First-principles data

PET-OMat-S (machine-learned potential) gives monoclinic In5 Zn2 Zr4 in #10 a bulk modulus of 86 GPa.
r²SCAN predicts that tetragonal Au1 Co2 Pd9 in #123 has a density of states within about 0.4 eV of the Fermi level of 0.899 states/eV per atom, a spin polarisation near the Fermi level of -38.57 % and a largest spin moment on one atom of 2.282 μB.
LDA gives monoclinic Bi1 Sb3 Se4 Te2 in #8 (remark: doubtful: it includes the strain energy of another functional's geometry) a formation energy of -0.17 eV/atom.
HSE predicts that a neutral missing molybdenum atom (next to 2 S and 4 Se) in monoclinic Mo3 Nb1 S3 Se5 in #8 (calculated in a cell of 24 atoms) has a density of states within about 0.4 eV of the Fermi level of 0.313 states/eV per atom.
vdW-DF-cx predicts that antimony incorporated on the tellurium sublattice in trigonal Cd2 Mg2 S3 Te1 in #156 (substitution level 1/4) (remark: doubtful: the moment doesn't fit the electron count, so bands are partly filled on this k-mesh) has a net spin moment of the cell of 0.557 μB and a largest spin moment on one atom of 0.120 μB.
r²SCAN+D3(BJ) gives vanadium incorporated on the niobium sublattice in A15 Nb<sub>3</sub>Au (16.7% V substitution) a density of states within about 0.4 eV of the Fermi level of 0.981 states/eV per atom, a spin polarisation near the Fermi level of 15.13 %, a net spin moment of the cell of 2.204 μB and a largest spin moment on one atom of 1.571 μB.
vdW-DF2 gives a 2D sheet of monoclinic Hf1 Pt1 Se3 Te1 in #8 (N = 2 layers) a calculated band gap of 0.00 eV.
HSE gives a (010)-oriented slab of Cu5 Sb1 (about 8 Å thick, with arsenic in place of the outermost antimony) (remark: doubtful) a density of states within about 0.2 eV of the Fermi level of 0.162 states/eV per atom.
r²SCAN predicts that aluminum incorporated on the niobium sublattice in B-diniobium pentoxide (substitution level 1/8) has a calculated gap between filled and empty levels of 1.041 eV.
r²SCAN gives tetragonal Fe1 Mg1 O2 in #123 a volume of 9.6 Å³/atom.
rev-vdW-DF2 predicts that the tetragonal Ca1 Ru1 Y2(110) surface in #123 (film thickness 7.2 Å) has a density of states within about 0.2 eV of the Fermi level of 1.156 states/eV per atom.
rVV10 gives oxygen incorporated on the fluorine sublattice (site 1 of 3) in monoclinic Au2 F8 Mg1 in #12 (substitution level 1/24) a net spin moment of the cell of 1 μB and a largest spin moment on one atom of 0.679 μB.
PET-OMat-S (machine-learned potential) predicts that a neutral indium self-interstitial in tetragonal Al2 As6 In5 P1 in #119 (relative to the pure elements, supercell of 28 atoms) has a formation energy of 2.21 eV.
r²SCAN+D3(BJ)-ATM+SOC predicts that tetragonal Bi1 Ca2 F1 in #129 has an electron effective mass of 0.87 m_e.
r²SCAN predicts that the (100) surface of Au8Al in C2/m (8.8 Å film) has a calculated band gap of 0.00 eV.
HSE predicts that monoclinic Al5 As2 Sb3 in #8 has a calculated smallest direct gap of 2.017 eV.